DFT results

Q: What does rev-vdW-DF2 give for Tl2BaO2 (R-3m, #166)?
A: The mass per unit volume is 8.41 g/cc and the ΔE vs. competing phases is -14 meV/atom.

Task: estimate the r²SCAN result for the (10-12) surface of V7S8 (P3121) (remark: on the V side of (10−12), next to V).
Answer: activation barrier Ea for N2(ads) dissociation calculated with the r2SCAN functional 2.35 eV, dissociative adsorption barrier of gas-phase N2 (r2SCAN) 1.16 eV, final-state energy for N2 dissociation onto adjacent sites (r2SCAN) -0.05 eV and r2SCAN transition-state energy for N2 dissociation 1.160 eV

Task: estimate the HSE result for Cs2AgBr3 (Pnma, #62).
Answer: calculated band gap Eg 4.10 eV

Q: What does r2SCAN+rVV10, against HSE06's band edges give for the point defect H_{i} in CuCd2AlTe4 (I-42m, #121)?
A: The position of the defect's donor level below E_CBM is 1.03 eV, the EA − EV is 0.81 eV, the ionisation energy of the defect's deepest level with respect to the closer band edge is 0.81 eV and the H⁺ interstitial formation energy at the valence band edge is 1.06 eV.